With r2SCAN meta-GGA, we obtain for amorphous Al<sub>22.6</sub>Hf<sub>6.8</sub>Ti<sub>5.3</sub>La<sub>3</sub>O<sub>62.4</sub> (remark: a learned potential made the glass) a static dielectric constant of 14.248.

Calculations on amorphous Al<sub>20.2</sub>Ge<sub>14.7</sub>Si<sub>1.8</sub>O<sub>63.3</sub> with r2SCAN meta-GGA (remark: a learned potential made the glass) yield a static dielectric constant of 8.856.

Calculations on amorphous In<sub>33.7</sub>Mg<sub>7.9</sub>O<sub>58.4</sub> with r2SCAN meta-GGA (remark: a learned potential made the glass) yield a static dielectric constant of 15.469.

Calculations on amorphous Ti<sub>24.8</sub>Ta<sub>4.8</sub>Zn<sub>4.4</sub>O<sub>66</sub> with r2SCAN meta-GGA (remark: a learned potential made the glass) yield a static dielectric constant of 27.132.

Calculations on amorphous Lu<sub>14.9</sub>Hf<sub>13.8</sub>Al<sub>8.6</sub>O<sub>62.8</sub> with r2SCAN meta-GGA (remark: a learned potential made the glass) yield a static dielectric constant of 14.920.

With r2SCAN meta-GGA, we obtain for amorphous Ti<sub>19.1</sub>Ta<sub>12.2</sub>O<sub>68.7</sub> (remark: a learned potential made the glass) a static dielectric constant of 25.919.

With r2SCAN meta-GGA, we obtain for a-Hf0.68Lu0.32O1.84 (remark: a learned potential made the glass) a static dielectric constant of 17.787.

With r2SCAN meta-GGA, we obtain for amorphous Al<sub>32</sub>La<sub>8</sub>O<sub>60</sub> (remark: a learned potential made the glass) a static dielectric constant of 11.989.

Calculations on amorphous Hf<sub>16</sub>Al<sub>12.1</sub>Sr<sub>10.9</sub>O<sub>61</sub> with r2SCAN meta-GGA (remark: a learned potential made the glass) yield a static dielectric constant of 13.960.

With r2SCAN meta-GGA, we obtain for amorphous Hf<sub>21.8</sub>Zr<sub>10.7</sub>Sc<sub>3.2</sub>O<sub>52.6</sub>N<sub>11.6</sub> (remark: a learned potential made the glass) a static dielectric constant of 22.422.

Calculations on amorphous Zn<sub>37</sub>Ga<sub>10.4</sub>O<sub>52.6</sub> with r2SCAN meta-GGA (remark: a learned potential made the glass) yield a static dielectric constant of 11.610.

With r2SCAN meta-GGA, we obtain for amorphous Si<sub>20.7</sub>Mg<sub>9</sub>La<sub>7.9</sub>O<sub>62.3</sub> (remark: a learned potential made the glass) a static dielectric constant of 8.918.

Calculations on amorphous Sb5S73Te22 with r2SCAN+rVV10 (remark: a learned potential made the glass) yield a static dielectric constant of 14.5.

With r2SCAN meta-GGA, we obtain for amorphous Hf<sub>30.7</sub>Si<sub>2.7</sub>O<sub>66.7</sub> (remark: a learned potential made the glass) a static dielectric constant of 18.051.

Calculations on amorphous Si<sub>27.9</sub>B<sub>3.7</sub>P<sub>2</sub>O<sub>66.4</sub> with r2SCAN meta-GGA (remark: a learned potential made the glass) yield a static dielectric constant of 3.754.

Calculations on amorphous Si<sub>23.3</sub>Al<sub>13.1</sub>O<sub>58.5</sub>N<sub>5.1</sub> with r2SCAN meta-GGA (remark: a learned potential made the glass) yield a static dielectric constant of 5.666.

With r2SCAN meta-GGA, we obtain for amorphous Sn<sub>22.4</sub>Ga<sub>8.1</sub>Zn<sub>6.3</sub>O<sub>63.2</sub> (remark: a learned potential made the glass) a static dielectric constant of 14.621.

With r2SCAN meta-GGA, we obtain for amorphous Ga<sub>28</sub>Zn<sub>15.1</sub>O<sub>57</sub> (remark: a learned potential made the glass) a static dielectric constant of 12.319.

With r2SCAN meta-GGA, we obtain for amorphous In<sub>11.8</sub>Si<sub>11</sub>Ga<sub>8.7</sub>Zn<sub>7.9</sub>O<sub>60.6</sub> (remark: a learned potential made the glass) a static dielectric constant of 10.049.

With r2SCAN meta-GGA, we obtain for amorphous Zr<sub>26</sub>La<sub>5.5</sub>Hf<sub>2.7</sub>O<sub>65.8</sub> (remark: a learned potential made the glass) a static dielectric constant of 23.735.

Calculations on amorphous Hf<sub>17.7</sub>Zr<sub>10.7</sub>Ti<sub>5</sub>O<sub>66.7</sub> with r2SCAN meta-GGA (remark: a learned potential made the glass) yield a static dielectric constant of 23.459.

With r2SCAN meta-GGA, we obtain for amorphous Hf<sub>16.1</sub>Al<sub>10.5</sub>Si<sub>8.4</sub>O<sub>64.9</sub> (remark: a learned potential made the glass) a static dielectric constant of 11.769.

With r2SCAN meta-GGA, we obtain for amorphous silicon aluminum oxynitride (Al/(Si+Al) = 0.43, N/(N+O) = 0.37) (remark: a learned potential made the glass) a static dielectric constant of 7.366.

With r2SCAN+rVV10, we obtain for amorphous antimony-selenium-sulfur (39 at.% Sb, 27 at.% Se and 34 at.% S) (remark: a learned potential made the glass) a static dielectric constant of 24.9.